Relaxed structures from a DFT study of C on Si's site near the interface of SiO2 on the polar faces of 4H-SiC (model 3)

They can include metastable forms and reference structures, such as a clean host or a free molecule. Learned potentials proposed many of the starting structures, and made any amorphous part.

A periodic cell (C92H8O62Si118, charge +1, net moment 1 μB), relaxed in r2SCAN:
280
Lattice="11.0972 0 0 -0.4268 11.089 0 -0.2774 0.1456 26.3739" pbc="T T T"
C 4.123 4.522 0.608
C 3.28 7.53 0.551
C 0.036 0.071 0.749
C 8.031 0.827 0.678
C 7.151 3.79 0.683
C 5.504 9.688 0.667
C 5 1.587 0.768
C 1.956 2.195 0.761
C 10.179 3.043 0.8
C 1.166 5.233 0.76
C 9.303 5.985 0.788
C 6.312 6.733 0.752
C 0.333 8.188 0.784
C 8.506 9.005 0.812
C 2.414 10.437 0.836
Si 2.879 5.787 1.221
Si 9.778 1.286 1.279
Si 6.731 2.065 1.32
Si 3.662 2.814 1.281
Si 8.869 4.264 1.331
Si 5.856 5.003 1.296
Si 8.031 7.223 1.331
Si 5.015 7.976 1.278
Si 4.182 10.92 1.281
Si 0.793 3.517 1.4
Si -0.1 6.469 1.358
Si 2.03 8.68 1.352
Si 10.225 9.459 1.396
Si 7.174 10.214 1.359
Si 1.619 0.552 1.618
C 2.948 5.957 3.083
C 9.732 1.302 3.206
C 6.686 2.057 3.212
C 8.904 4.239 3.227
C 5.867 4.989 3.189
C -0.089 6.459 3.245
C 8.018 7.223 3.221
C 5.023 7.982 3.181
C 2.039 8.691 3.245
C 7.166 10.19 3.235
C 4.159 10.927 3.199
C 3.528 2.897 3.285
C 0.97 3.521 3.343
C 10.171 9.428 3.277
C 1.602 0.536 3.411
Si 8.428 2.528 3.849
Si 7.599 5.48 3.84
Si 4.618 6.243 3.819
Si 6.734 8.452 3.842
Si 6.297 0.319 3.854
Si 3.309 1.029 3.92
Si 0.314 1.76 3.941
Si 5.388 3.298 3.86
Si 10.624 4.744 3.901
Si 1.599 6.965 3.86
Si 9.723 7.696 3.877
Si 3.739 9.185 3.857
Si 0.755 9.879 3.944
Si 8.88 10.659 3.876
C 2.35 3.596 3.994
C 2.432 3.886 5.507
C 6.297 0.29 5.743
C 8.434 2.508 5.741
C 5.444 3.254 5.736
C 7.577 5.471 5.732
C 4.588 6.2 5.705
C 1.605 6.933 5.742
C 6.718 8.42 5.735
C 3.738 9.161 5.749
C 3.324 1.016 5.782
C 0.308 1.76 5.797
C 10.568 4.737 5.771
C 9.718 7.687 5.765
C 0.757 9.886 5.814
C 8.863 10.637 5.764
Si 2.883 5.692 6.292
Si 1.605 0.53 6.426
Si 9.697 1.268 6.396
Si 6.725 2.013 6.361
Si 3.753 2.744 6.35
Si 0.733 3.492 6.369
Si 8.855 4.238 6.367
Si 5.87 4.981 6.358
Si -0.1 6.462 6.398
Si 8.006 7.196 6.372
Si 5.012 7.926 6.368
Si 2.042 8.655 6.409
Si 10.138 9.405 6.418
Si 7.151 10.139 6.376
Si 4.176 10.873 6.392
C 6.717 2.008 8.234
C 3.72 2.764 8.225
C 8.869 4.238 8.24
C 5.862 4.976 8.233
C 2.873 5.679 8.2
C 5.007 7.917 8.25
C 1.601 0.536 8.304
C 9.71 1.266 8.262
C 0.769 3.499 8.25
C -0.092 6.465 8.277
C 8.011 7.193 8.251
C 2.032 8.656 8.29
C 10.141 9.407 8.303
C 7.152 10.128 8.258
C 4.16 10.876 8.264
Si 7.153 3.742 8.843
Si 8.002 0.769 8.873
Si 4.999 1.524 8.868
Si 2.037 2.267 8.919
Si 10.143 2.991 8.873
Si 4.15 4.474 8.876
Si 1.178 5.223 8.901
Si 9.296 5.97 8.888
Si 6.307 6.701 8.873
Si 3.302 7.412 8.898
Si 8.439 8.904 8.929
Si 5.441 9.642 8.89
Si 2.456 10.383 8.924
Si 10.555 11.132 8.942
Si 0.325 8.184 8.952
C 7.997 0.758 10.739
C 4.986 1.526 10.748
C 10.147 2.982 10.749
C 7.157 3.743 10.7
C 6.314 6.703 10.746
C 2.04 2.276 10.821
C 4.14 4.478 10.767
C 1.174 5.229 10.799
C 9.314 5.973 10.768
C 3.293 7.411 10.812
C 8.45 8.894 10.838
C 5.437 9.636 10.769
C 2.451 10.392 10.81
C 10.551 11.141 10.845
C 0.331 8.198 10.865
Si 6.715 2.011 11.289
Si 8.876 4.236 11.315
Si 5.869 4.974 11.31
Si 1.602 0.547 11.445
Si 9.662 1.282 11.434
Si 0.736 3.505 11.414
Si 8.019 7.148 11.445
Si 5.017 7.904 11.391
Si 7.149 10.126 11.397
Si 4.166 10.88 11.394
Si 3.755 2.77 11.468
Si 2.868 5.688 11.473
Si -0.089 6.466 11.467
Si 2.046 8.681 11.491
Si 10.144 9.426 11.526
C 6.709 1.99 13.096
C 8.9 4.246 13.134
C 5.85 4.979 13.123
C 1.602 0.582 13.323
C 0.704 3.512 13.29
C 5.021 7.874 13.263
C 7.134 10.102 13.268
C 4.186 10.878 13.273
C 9.608 1.293 13.356
C 3.787 2.776 13.442
C 2.861 5.669 13.428
C -0.066 6.478 13.384
C 8.022 7.103 13.369
C 2.078 8.713 13.422
C 10.151 9.453 13.485
Si 6.318 0.327 13.779
Si 0.235 1.789 13.848
Si 3.357 1.02 13.919
Si 8.277 2.647 13.866
Si 5.642 3.294 13.894
Si 10.508 4.751 13.893
Si 7.53 5.257 13.886
Si 4.627 6.132 13.867
Si 6.733 8.345 13.852
Si 2.384 3.908 14.043
Si 1.649 6.989 14.035
Si 9.712 7.675 14.024
Si 3.849 9.155 13.965
Si 8.773 10.654 14.008
Si 0.806 9.986 14.073
C 7.157 3.722 15.112
O 6.441 0.551 15.393
O 3.424 0.846 15.54
O 0.088 1.865 15.459
O 10.198 4.815 15.52
O 4.846 5.931 15.477
H 9.7 7.639 15.506
O 6.691 8.243 15.476
O 4.217 9.143 15.595
O 8.45 10.672 15.64
O 2.049 3.633 15.674
O 1.784 7.193 15.667
O 1.023 10.237 15.716
H 7.162 3.718 16.198
Si 1.014 2.644 16.528
Si 5.535 8.741 16.501
Si 7.101 11.098 16.463
Si 2.407 0.164 16.599
Si 10.506 4.879 17.108
Si 4.7 6.037 17.077
Si 1.863 6.752 17.225
O 1.706 1.441 17.34
O 6.288 9.946 17.285
O 7.904 1.198 17.469
O 0.01 3.431 17.52
O 3.164 5.849 17.488
O 0.573 5.887 17.486
O 5.187 7.529 17.51
O 5.512 4.861 17.803
O 2.743 10.533 17.812
O 9.318 5.481 18.035
O 1.839 7.855 18.405
Si 7.603 1.667 18.965
O 7.039 3.179 19.014
Si 5.73 4.105 19.214
Si 9.636 6.271 19.446
O 10.518 7.65 19.414
Si 2.595 10.535 19.426
O 4.471 3.18 19.641
O 6.537 0.678 19.698
Si 0.92 8.223 19.702
O 9 1.616 19.785
O 1.167 9.833 19.826
O 3.845 9.619 19.924
O 8.192 6.68 20.023
O 3.076 0.94 20.066
O 5.992 5.223 20.35
O 10.439 5.182 20.362
O 5.898 7.881 20.503
Si 3.855 2.18 20.769
Si 6.783 6.561 20.789
Si 4.793 8.937 21.041
O 1.373 7.623 21.152
Si 6.287 0.601 21.311
Si 9.053 1.71 21.39
O 5.036 1.547 21.685
O 2.925 3.042 21.768
O 9.398 3.212 21.834
Si 10.36 4.505 21.824
O 5.589 10.16 21.769
O 10.142 0.696 22.011
O 7.614 1.234 21.996
O 3.835 8.116 22.045
O 2.796 5.694 22.095
Si 2.479 7.275 22.277
O 7.112 6.406 22.376
O 0.692 4.136 22.459
Si 2.295 4.25 22.625
O 9.657 5.582 22.785
O 8.745 9.67 23.257
Si 8.268 6.026 23.427
Si 9.509 11.089 23.442
O 2.025 7.611 23.841
O -0.117 11.046 24.115
O 2.711 4.196 24.214
O 8.677 7.308 24.308
Si 8.069 8.77 24.418
O 9.049 0.854 24.486
O 7.78 4.954 24.512
O 6.462 8.653 24.532
O 5.291 4.147 24.623
O 7.169 2.466 24.666
O 3.97 9.145 24.664
O 5.965 11.146 24.67
O 4.087 6.422 24.758
Si 3.181 7.76 25.014
Si 3.922 4.837 25.098
Si 7.605 1.026 25.189
Si 6.777 3.91 25.197
Si 5.389 9.713 25.177
Si 0.822 0.419 25.56
O 1.356 1.998 25.721
O 8.554 9.462 25.793
O 1.752 10.584 25.787
H 4.681 1.768 26.041
H 0.811 5.311 26.037
H 6.055 6.87 26.03
H 10.01 3.233 26.079
H 9.055 6.136 26.073
H 0.049 8.339 26.059

A periodic cell (C92H8O62Si118, charge +1, net moment 1 μB), relaxed in r2SCAN:
280
Lattice="11.0972 0 0 -0.4268 11.089 0 -0.2774 0.1456 26.3739" pbc="T T T"
C 4.134 4.474 0.608
C 3.279 7.439 0.626
C 0.053 0.047 0.746
C 8.062 0.779 0.672
C 5.063 1.492 0.662
C 7.159 3.751 0.675
C 1.159 5.217 0.737
C 5.524 9.618 0.684
C 1.976 2.171 0.754
C 10.186 3.019 0.791
C 9.306 5.96 0.784
C 6.321 6.692 0.753
C 0.342 8.168 0.778
C 8.52 8.971 0.811
C 2.43 10.395 0.836
Si 3.745 2.721 1.193
Si 9.801 1.263 1.28
Si 6.763 2.012 1.295
Si 8.871 4.238 1.318
Si 5.865 4.965 1.293
Si 2.856 5.676 1.292
Si -0.102 6.457 1.349
Si 8.034 7.196 1.331
Si 5.018 7.912 1.304
Si 4.208 10.86 1.269
Si 0.795 3.519 1.385
Si 2.038 8.637 1.365
Si 10.237 9.441 1.392
Si 7.189 10.173 1.364
Si 1.64 0.527 1.613
C 3.875 2.607 3.073
C 9.783 1.304 3.207
C 6.759 2.005 3.187
C 8.881 4.232 3.214
C 5.864 4.966 3.186
C -0.104 6.468 3.24
C 8.016 7.211 3.22
C 4.984 7.886 3.201
C 7.179 10.154 3.237
C 4.189 10.853 3.187
C 0.964 3.597 3.329
C 2.796 5.521 3.292
C 2.047 8.637 3.254
C 10.183 9.426 3.273
C 1.629 0.535 3.403
Si 6.314 0.287 3.842
Si 8.464 2.507 3.838
Si 5.468 3.247 3.807
Si 7.582 5.478 3.838
Si 6.717 8.415 3.847
Si 3.356 1.01 3.875
Si 0.377 1.816 3.939
Si 10.561 4.777 3.883
Si 4.561 6.151 3.865
Si 1.573 6.945 3.898
Si 9.714 7.708 3.876
Si 3.747 9.142 3.86
Si 0.767 9.877 3.945
Si 8.899 10.661 3.873
C 2.176 4.276 3.979
C 2.388 4.074 5.502
C 6.299 0.297 5.732
C 8.433 2.517 5.731
C 5.436 3.267 5.696
C 7.571 5.48 5.729
C 4.588 6.22 5.739
C 6.718 8.43 5.737
C 3.32 1.051 5.751
C 0.32 1.788 5.796
C 10.553 4.755 5.754
C 1.594 6.972 5.768
C 9.713 7.701 5.764
C 3.735 9.177 5.751
C 0.757 9.908 5.813
C 8.869 10.651 5.76
Si 6.717 2.023 6.345
Si 3.723 2.792 6.285
Si 1.609 0.554 6.412
Si 9.705 1.285 6.388
Si 0.732 3.519 6.361
Si 8.847 4.247 6.362
Si 5.865 4.987 6.356
Si 2.883 5.749 6.351
Si -0.108 6.478 6.405
Si 8.002 7.205 6.372
Si 5.015 7.945 6.376
Si 2.037 8.686 6.418
Si 10.139 9.421 6.417
Si 7.154 10.152 6.37
Si 4.171 10.9 6.38
C 6.712 2.028 8.22
C 3.704 2.801 8.184
C 0.764 3.528 8.244
C 8.864 4.256 8.235
C 5.858 4.991 8.231
C 2.87 5.722 8.237
C 8.008 7.209 8.25
C 1.6 0.559 8.294
C 9.71 1.286 8.255
C -0.099 6.484 8.282
C 5.004 7.94 8.256
C 2.029 8.682 8.297
C 10.139 9.426 8.301
C 7.151 10.146 8.252
C 4.154 10.9 8.253
Si 4.987 1.553 8.845
Si 7.149 3.759 8.838
Si 10.982 0.064 8.935
Si 7.999 0.789 8.863
Si 2.032 2.292 8.905
Si 10.14 3.011 8.868
Si 4.144 4.498 8.873
Si 1.173 5.248 8.91
Si 9.29 5.987 8.889
Si 6.303 6.72 8.872
Si 3.3 7.444 8.916
Si 8.436 8.923 8.926
Si 5.439 9.667 8.886
Si 2.452 10.409 8.921
Si 0.322 8.205 8.954
C 7.993 0.778 10.731
C 4.979 1.55 10.732
C 10.144 3.002 10.744
C 7.154 3.762 10.694
C 6.31 6.722 10.745
C 10.975 0.072 10.839
C 2.037 2.298 10.811
C 4.136 4.496 10.765
C 1.168 5.25 10.805
C 9.309 5.992 10.768
C 3.29 7.437 10.823
C 8.447 8.913 10.834
C 5.433 9.659 10.765
C 2.447 10.414 10.808
C 0.328 8.218 10.867
Si 6.709 2.03 11.279
Si 8.872 4.254 11.312
Si 5.865 4.993 11.306
Si 1.598 0.569 11.44
Si 9.658 1.301 11.428
Si 0.732 3.524 11.412
Si 8.015 7.167 11.444
Si 5.014 7.927 11.393
Si 7.145 10.146 11.392
Si 4.162 10.903 11.388
Si 3.75 2.79 11.463
Si 2.864 5.709 11.475
Si -0.094 6.486 11.47
Si 2.042 8.705 11.495
Si 10.14 9.446 11.523
C 6.703 2.008 13.087
C 8.897 4.263 13.13
C 5.846 4.997 13.12
C 1.599 0.602 13.32
C 0.701 3.529 13.289
C 5.019 7.893 13.264
C 7.131 10.121 13.263
C 4.183 10.898 13.269
C 9.604 1.311 13.351
C 3.782 2.793 13.44
C 2.858 5.688 13.431
C -0.069 6.497 13.388
C 8.019 7.121 13.367
C 2.074 8.734 13.425
C 10.147 9.472 13.481
Si 6.314 0.346 13.775
Si 0.231 1.807 13.846
Si 3.353 1.037 13.919
Si 8.272 2.664 13.859
Si 5.638 3.311 13.889
Si 10.503 4.768 13.891
Si 7.527 5.275 13.883
Si 4.625 6.15 13.867
Si 6.73 8.364 13.851
Si 2.38 3.926 14.041
Si 1.647 7.009 14.04
Si 9.708 7.694 14.024
Si 3.847 9.175 13.964
Si 8.769 10.672 14.003
Si 0.8 10.006 14.071
C 7.152 3.738 15.107
O 6.439 0.57 15.389
O 3.42 0.855 15.54
O 0.085 1.879 15.457
O 10.189 4.826 15.518
O 4.848 5.945 15.476
H 9.694 7.662 15.506
O 6.689 8.261 15.475
O 4.215 9.163 15.594
O 8.447 10.686 15.635
O 2.045 3.647 15.672
O 1.788 7.214 15.673
O 1.012 10.255 15.714
H 7.159 3.731 16.192
Si 1.012 2.657 16.526
Si 5.532 8.756 16.499
Si 7.099 11.113 16.458
Si 2.4 0.175 16.6
Si 10.5 4.89 17.105
Si 4.7 6.048 17.076
Si 1.863 6.76 17.229
O 1.704 1.456 17.339
O 6.284 9.962 17.282
O 7.907 1.21 17.465
O 0.007 3.444 17.518
O 0.566 5.901 17.477
O 3.164 5.855 17.485
O 5.184 7.542 17.507
O 5.514 4.873 17.804
O 2.725 10.532 17.814
O 9.313 5.491 18.034
O 1.84 7.845 18.428
Si 7.608 1.671 18.963
O 7.044 3.183 19.012
Si 5.729 4.104 19.209
O 10.518 7.639 19.438
Si 2.591 10.525 19.43
Si 9.63 6.263 19.454
O 4.473 3.17 19.625
O 6.541 0.68 19.694
Si 0.92 8.211 19.727
O 9.005 1.612 19.783
O 1.169 9.822 19.846
O 3.845 9.609 19.922
O 8.186 6.672 20.034
O 3.08 0.931 20.069
O 5.984 5.212 20.356
O 10.43 5.158 20.353
O 5.884 7.865 20.526
Si 3.861 2.176 20.761
Si 6.776 6.548 20.801
Si 4.784 8.934 21.051
O 1.369 7.612 21.18
Si 6.291 0.599 21.305
Si 9.066 1.684 21.389
O 5.044 1.549 21.679
O 2.933 3.043 21.758
O 9.433 3.176 21.847
Si 10.37 4.487 21.819
O 5.588 10.16 21.765
O 10.141 0.646 21.997
O 7.621 1.224 21.993
O 2.821 5.694 22.107
O 3.819 8.139 22.071
Si 2.481 7.269 22.305
O 7.107 6.381 22.386
O 0.708 4.146 22.452
Si 2.31 4.247 22.623
O 9.656 5.563 22.771
O 8.754 9.623 23.256
Si 8.268 5.988 23.427
Si 9.516 11.045 23.433
O 2.024 7.57 23.878
O -0.112 11.014 24.112
O 2.718 4.175 24.213
O 8.677 7.262 24.322
Si 8.069 8.726 24.416
O 9.053 0.818 24.467
O 7.794 4.894 24.495
O 6.461 8.598 24.523
O 5.295 4.115 24.622
O 7.154 2.41 24.67
O 3.96 9.088 24.728
O 5.977 11.082 24.684
O 4.101 6.39 24.773
Si 3.929 4.806 25.103
Si 3.173 7.698 25.063
Si 7.616 0.973 25.187
Si 6.782 3.864 25.19
Si 5.399 9.65 25.197
Si 0.827 0.395 25.556
O 1.342 1.981 25.717
O 8.549 9.429 25.788
O 1.758 10.562 25.79
H 4.805 1.607 25.937
H 0.835 5.338 26.013
H 6.06 6.842 26.032
H 10.011 3.211 26.07
H 9.055 6.12 26.068
H 0.063 8.328 26.054

A periodic cell (C92H8O62Si118, charge +1, net moment 1 μB), relaxed in r2SCAN:
280
Lattice="11.0972 0 0 -0.4268 11.089 0 -0.2774 0.1456 26.3739" pbc="T T T"
C 4.125 4.498 0.607
C 3.269 7.467 0.617
C 0.032 0.055 0.745
C 8.027 0.801 0.678
C 5.005 1.555 0.747
C 7.146 3.771 0.676
C 1.161 5.216 0.742
C 5.499 9.655 0.687
C 1.963 2.172 0.751
C 10.166 3.023 0.774
C 9.299 5.971 0.784
C 6.31 6.716 0.753
C 0.331 8.174 0.78
C 8.503 8.988 0.811
C 2.413 10.413 0.833
Si 9.77 1.274 1.282
Si 6.731 2.044 1.316
Si 3.687 2.795 1.286
Si 8.86 4.249 1.324
Si 5.855 4.988 1.299
Si 2.862 5.704 1.303
Si 8.026 7.208 1.334
Si 5.005 7.942 1.304
Si 4.182 10.9 1.292
Si 0.767 3.514 1.39
Si -0.106 6.457 1.358
Si 2.023 8.646 1.376
Si 10.22 9.445 1.399
Si 7.167 10.194 1.369
Si 1.609 0.537 1.627
C 9.748 1.302 3.203
C 6.7 2.04 3.203
C 3.579 2.899 3.242
C 8.892 4.235 3.216
C 5.873 4.985 3.188
C -0.096 6.461 3.24
C 8.017 7.219 3.221
C 4.984 7.924 3.198
C 7.161 10.17 3.24
C 4.151 10.919 3.203
C 0.948 3.549 3.298
C 2.842 5.543 3.254
C 2.044 8.632 3.257
C 10.175 9.426 3.275
C 1.611 0.526 3.41
Si 6.291 0.31 3.848
Si 8.434 2.521 3.839
Si 5.399 3.289 3.829
C 2.457 4 3.829
Si 7.593 5.477 3.836
Si 4.566 6.174 3.84
Si 6.714 8.427 3.846
Si 3.312 1.09 3.897
Si 0.354 1.814 3.918
Si 10.616 4.742 3.868
Si 1.611 6.892 3.878
Si 9.723 7.697 3.875
Si 3.734 9.174 3.861
Si 0.766 9.866 3.947
Si 8.884 10.662 3.873
C 2.465 3.999 5.536
C 6.3 0.296 5.738
C 8.439 2.514 5.733
C 5.447 3.262 5.717
C 10.576 4.744 5.75
C 7.583 5.476 5.729
C 4.596 6.215 5.726
C 6.723 8.427 5.738
C 3.325 1.042 5.772
C 0.325 1.782 5.786
C 1.608 6.951 5.76
C 9.721 7.695 5.764
C 3.739 9.172 5.752
C 0.762 9.897 5.816
C 8.871 10.648 5.761
Si 6.725 2.024 6.347
Si 3.733 2.784 6.318
Si 0.778 3.517 6.335
Si 2.889 5.703 6.322
Si 1.613 0.548 6.41
Si 9.716 1.284 6.382
Si 8.869 4.244 6.354
Si 5.872 4.985 6.352
Si -0.092 6.466 6.392
Si 8.01 7.201 6.368
Si 5.017 7.934 6.368
Si 2.043 8.665 6.409
Si 10.145 9.414 6.414
Si 7.157 10.149 6.369
Si 4.171 10.893 6.38
C 6.721 2.021 8.226
C 3.724 2.784 8.214
C 0.779 3.518 8.239
C 8.877 4.25 8.233
C 5.868 4.987 8.233
C 2.882 5.709 8.229
C 8.016 7.204 8.25
C 1.606 0.552 8.297
C 9.719 1.28 8.254
C -0.089 6.476 8.277
C 5.012 7.932 8.254
C 2.037 8.672 8.295
C 10.146 9.419 8.302
C 7.158 10.141 8.255
C 4.162 10.892 8.259
Si 7.161 3.753 8.835
Si 10.991 0.056 8.934
Si 8.01 0.782 8.863
Si 5 1.541 8.857
Si 2.045 2.284 8.908
Si 10.158 3.005 8.862
Si 4.154 4.487 8.876
Si 1.187 5.236 8.902
Si 9.303 5.98 8.884
Si 6.312 6.713 8.87
Si 3.308 7.429 8.909
Si 0.333 8.195 8.949
Si 8.445 8.915 8.925
Si 5.446 9.657 8.885
Si 2.461 10.399 8.919
C 8.003 0.771 10.732
C 4.991 1.54 10.743
C 10.154 2.995 10.743
C 7.163 3.756 10.695
C 6.319 6.717 10.746
C -0.114 0.066 10.841
C 2.046 2.291 10.817
C 4.146 4.491 10.771
C 1.178 5.242 10.803
C 9.319 5.985 10.767
C 3.298 7.429 10.821
C 8.455 8.907 10.835
C 5.442 9.651 10.767
C 2.455 10.406 10.809
C 0.336 8.211 10.866
Si 6.718 2.025 11.283
Si 8.881 4.249 11.312
Si 5.873 4.988 11.309
Si 1.606 0.563 11.442
Si 9.666 1.297 11.429
Si 0.741 3.519 11.413
Si 8.022 7.162 11.444
Si 5.021 7.92 11.393
Si 7.152 10.141 11.394
Si 4.17 10.896 11.393
Si 3.759 2.784 11.467
Si 2.872 5.703 11.476
Si -0.085 6.48 11.468
Si 2.05 8.698 11.495
Si 10.148 9.44 11.524
C 6.715 2.002 13.092
C 8.907 4.257 13.131
C 5.857 4.991 13.123
C 1.607 0.595 13.323
C 0.71 3.523 13.291
C 5.028 7.886 13.265
C 7.14 10.114 13.265
C 4.192 10.89 13.274
C 9.614 1.304 13.351
C 3.793 2.787 13.446
C 2.866 5.681 13.434
C -0.06 6.491 13.387
C 8.029 7.114 13.368
C 2.083 8.727 13.427
C 10.156 9.465 13.483
Si 6.323 0.34 13.78
Si 0.239 1.802 13.848
Si 3.361 1.03 13.923
Si 8.281 2.66 13.864
Si 5.647 3.306 13.894
Si 10.512 4.764 13.894
Si 7.536 5.269 13.887
Si 4.633 6.144 13.87
Si 6.738 8.357 13.853
Si 2.388 3.921 14.047
Si 1.653 7.003 14.043
Si 9.717 7.688 14.025
Si 3.855 9.168 13.968
Si 8.777 10.667 14.007
Si 0.809 10 14.075
C 7.163 3.735 15.111
O 6.449 0.566 15.393
O 3.426 0.849 15.544
O 0.09 1.874 15.459
O 10.199 4.827 15.52
O 4.855 5.942 15.479
H 9.704 7.655 15.507
O 6.699 8.255 15.476
O 4.225 9.154 15.598
O 8.456 10.684 15.638
O 2.049 3.642 15.677
O 1.783 7.208 15.676
O 1.019 10.25 15.717
H 7.169 3.728 16.197
Si 1.014 2.653 16.529
Si 5.543 8.751 16.503
Si 7.109 11.109 16.463
Si 2.405 0.172 16.603
Si 10.505 4.887 17.109
Si 4.706 6.046 17.079
Si 1.864 6.759 17.234
O 1.707 1.451 17.341
O 6.294 9.957 17.285
O 7.915 1.205 17.472
O 0.004 3.436 17.519
O 0.578 5.886 17.488
O 3.17 5.861 17.486
O 5.196 7.537 17.512
O 5.515 4.866 17.802
O 2.729 10.531 17.818
O 9.316 5.492 18.032
O 1.836 7.848 18.427
Si 7.608 1.67 18.969
O 7.04 3.181 19.012
Si 5.727 4.102 19.211
O 10.513 7.643 19.432
Si 2.587 10.529 19.433
Si 9.625 6.268 19.453
O 4.469 3.171 19.627
O 6.541 0.678 19.697
Si 0.915 8.215 19.725
O 9.003 1.62 19.792
O 1.163 9.826 19.842
O 3.84 9.616 19.929
O 8.177 6.679 20.023
O 3.069 0.937 20.069
O 5.981 5.214 20.353
O 10.42 5.167 20.359
O 5.875 7.868 20.524
Si 3.853 2.179 20.763
Si 6.771 6.552 20.797
Si 4.779 8.936 21.055
O 1.362 7.618 21.178
Si 6.286 0.6 21.309
Si 9.055 1.7 21.399
O 5.034 1.547 21.678
O 2.928 3.049 21.759
Si 10.36 4.499 21.827
O 5.587 10.16 21.769
O 9.412 3.195 21.854
O 10.133 0.669 22.013
O 7.61 1.232 21.997
O 2.808 5.699 22.108
O 3.813 8.14 22.072
Si 2.471 7.275 22.307
O 7.107 6.387 22.38
O 0.699 4.145 22.453
Si 2.301 4.252 22.626
O 9.656 5.58 22.783
O 8.733 9.641 23.257
Si 8.262 6.003 23.43
Si 9.496 11.061 23.443
O 2.012 7.585 23.875
O -0.129 11.021 24.119
O 2.709 4.181 24.215
O 8.657 7.283 24.32
Si 8.049 8.746 24.42
O 9.032 0.827 24.481
O 7.786 4.912 24.5
O 6.442 8.629 24.532
O 5.287 4.134 24.618
O 7.146 2.433 24.667
O 3.943 9.107 24.721
O 5.946 11.114 24.684
O 4.084 6.402 24.772
Si 3.918 4.817 25.108
Si 3.162 7.715 25.062
Si 7.59 0.996 25.193
Si 6.77 3.884 25.192
Si 5.373 9.681 25.2
Si 0.81 0.393 25.564
O 1.379 1.967 25.725
O 8.538 9.444 25.791
O 1.753 10.572 25.796
H 4.694 1.724 26.02
H 0.838 5.338 26.018
H 6.048 6.863 26.032
H 9.98 3.212 26.052
H 9.051 6.129 26.068
H 0.052 8.332 26.055
